OFR2 gives Hf₃Bi₂ (R3̄m, no. 166) a DOS near E_F (about ±0.2 eV) of 0.586 states/eV per atom.

DFT-r2SCAN predicts that VMoSiGe (Pmm2, no. 25) has a DOS near E_F (about ±0.2 eV) of 0.635 states/eV per atom.

BLYP predicts that TaRuSi (Cmcm) (on the lattice of TaCoSi) has a DOS near E_F (about ±0.2 eV) of 0.753 states/eV per atom.

DFT-HSE06 predicts that La₂RuPd (Amm2, no. 38) has a DOS near E_F (about ±0.2 eV) of 0.383 states/eV per atom and a Fermi-surface average of v_F of 4.479 10⁵ m/s.

DFT (LDA) gives VCo₃Al₂ (P4/mmm, no. 123) (+2.4% [001] uniaxial strain) a DOS near E_F (about ±0.2 eV) of 1.159 states/eV per atom, a largest atomic spin magnetic moment of 0.000 μ_B and a spin polarisation of the electronic states near the Fermi level of 22.26 %.

DFT (LDA) predicts that Ba2SnGe (Amm2) has a DOS near E_F (about ±0.2 eV) of 0.395 states/eV per atom and a Fermi-surface average of v_F of 3.136 10⁵ m/s.

WC predicts that TiCr₂ (Fd3̄m, no. 227) has a DOS near E_F (about ±0.2 eV) of 0.551 states/eV per atom.

DFT-PBEsol gives ScAgGa₂ (P4/mmm, no. 123) a DOS near E_F (about ±0.2 eV) of 0.486 states/eV per atom, a Fermi-surface average of v_F of 6.554 10⁵ m/s, an isotropic shear modulus μ (Hill approximation) of 46.43 GPa, a polycrystalline Young's modulus (Hill) of 119.6 GPa, a C11 of 140.9 GPa and a C12 of 66.29 GPa.

AM05 predicts that PtAu₂Zn (P4/mmm, no. 123) (using the NiAu₂Zn cell parameters) has a DOS near E_F (about ±0.2 eV) of 0.226 states/eV per atom.

DFT-PBEsol predicts that W2GeC (P63/mmc) (on the lattice of Nb2GeC) has a DOS near E_F (about ±0.2 eV) of 0.543 states/eV per atom.

PBEsol+SOC predicts that B₅N₃Sb₂ (Imm2, no. 44) has a DOS near E_F (about ±0.2 eV) of 0.151 states/eV per atom.

DFT-PBEsol gives MgCu₂Zn (Fm3̄m, no. 225) a DOS near E_F (about ±0.2 eV) of 0.264 states/eV per atom, a Fermi-surface average of v_F of 12.26 10⁵ m/s, an isotropic shear modulus μ (Hill approximation) of 37.58 GPa, a polycrystalline Young's modulus (Hill) of 100.5 GPa, a C11 of 118.3 GPa and a C12 of 95.46 GPa.

DFT-r2SCAN predicts that Co3Si (Fm-3m) has a DOS near E_F (about ±0.2 eV) of 0.691 states/eV per atom, a Fermi-surface average of v_F of 3.650 10⁵ m/s, a spin polarisation of the electronic states near the Fermi level of -52.29 % and a largest atomic spin magnetic moment of 1.777 μ_B.

DFT-HSE06 predicts that MnP-type NiSi (Pnma) (+0.75% uniaxial strain along [010]) has a DOS near E_F (about ±0.2 eV) of 0.179 states/eV per atom, an E_strain of 0.367 meV per atom and a longitudinal stress in uniaxial tension (+) or compression (−) of 1.141 GPa.

DFT-HSE06 predicts that CaFePtSi₂ (I4̄m2, no. 119) has a DOS near E_F (about ±0.2 eV) of 0.244 states/eV per atom, an isotropic shear modulus μ (Hill approximation) of 92.19 GPa, a polycrystalline Young's modulus (Hill) of 223.8 GPa, a C11 of 270.0 GPa, a C12 of 70.74 GPa and a C13 of 70.21 GPa.

SCAN+rVV10 gives Mn₂B₂Si (Cmmm, no. 65) (-2.4% (001) biaxial strain, out-of-plane dimension fixed) a DOS near E_F (about ±0.2 eV) of 0.284 states/eV per atom, an E_strain of 26.36 meV per atom and a ⟨σ_∥⟩ (tension positive) of -20.70 GPa.

DFT-PBEsol gives NiZnGa (Pmmm) a DOS near E_F (about ±0.2 eV) of 0.377 states/eV per atom, a Fermi-surface average of v_F of 7.103 10⁵ m/s, an isotropic shear modulus μ (Hill approximation) of 56.24 GPa, a polycrystalline Young's modulus (Hill) of 145.8 GPa, a ν_H of 0.296 and a polycrystalline longitudinal sound velocity of 5.146 km s⁻¹.

DFT-HSE06 predicts that Pt₂CoNi (C2/m, no. 12) has a DOS near E_F (about ±0.2 eV) of 0.288 states/eV per atom, a spin polarisation of the electronic states near the Fermi level of -9.65 % and a largest atomic spin magnetic moment of 2.241 μ_B.

DFT-HSE06 gives SrZrPt₂Zn₂ (P3̄m1, no. 164) a DOS near E_F (about ±0.2 eV) of 0.632 states/eV per atom.

DFT (LDA) predicts that YHfN₂ (R3̄m, no. 166) has a DOS near E_F (about ±0.2 eV) of 0.213 states/eV per atom and a Fermi-surface average of v_F of 9.088 10⁵ m/s.

DFT-PBEsol gives ZnAu2Al (P63/mmc) a DOS near E_F (about ±0.2 eV) of 0.205 states/eV per atom.

DFT (LDA) predicts that MgRuGa (Pmmm, no. 47) has a DOS near E_F (about ±0.2 eV) of 0.581 states/eV per atom and a Fermi-surface average of v_F of 4.454 10⁵ m/s.

vdW-DF-C09 predicts that MgYAu₂Zn₂ (P3̄m1, no. 164) has a DOS near E_F (about ±0.2 eV) of 0.452 states/eV per atom.

DFT-r2SCAN predicts that NbW₂ (Fd3̄m, no. 227) has a DOS near E_F (about ±0.2 eV) of 1.008 states/eV per atom, a polarization-averaged intraband plasma energy of 3.861 eV and a ρ_0λ averaged over transport directions of 11.16 10⁻¹⁶ Ω m².

r2SCAN-L predicts that Sc₃GaO (Pmmm, no. 47) has a DOS near E_F (about ±0.2 eV) of 0.535 states/eV per atom.

rMS-RPBEl predicts that ScWV4 (F-43m) (remark: doubtful: the average over energy may be far from the value at the Fermi level itself, and can even change the other way) has a DOS near E_F (about ±0.2 eV) of 1.933 states/eV per atom.

mBEEF predicts that Lu₃Al (Pm3̄m, no. 221) has a DOS near E_F (about ±0.2 eV) of 0.805 states/eV per atom and a Fermi-surface average of v_F of 4.235 10⁵ m/s.

DFT (LDA) gives PbSi₃ (P3m1, no. 156) a DOS near E_F (about ±0.2 eV) of 0.181 states/eV per atom and a Fermi-surface average of v_F of 3.927 10⁵ m/s.

DFT-HSE06 predicts that TaMo4CN4 (P3m1) has a DOS near E_F (about ±0.2 eV) of 0.330 states/eV per atom.

DFT-PBEsol predicts that CaYIr₄ (F4̄3m, no. 216) ((001) biaxial strain, ε = +1%) has a DOS near E_F (about ±0.2 eV) of 0.901 states/eV per atom, an E_strain of 2.806 meV per atom and a ⟨σ_∥⟩ (tension positive) of 2.565 GPa.

optB86b-vdW predicts that Ir (R-3m) has a DOS near E_F (about ±0.2 eV) of 1.101 states/eV per atom and a Fermi-surface average of v_F of 5.265 10⁵ m/s.

HISS+SOC gives Ta₃VMo₂ (P4/mmm, no. 123) a DOS near E_F (about ±0.2 eV) of 0.747 states/eV per atom.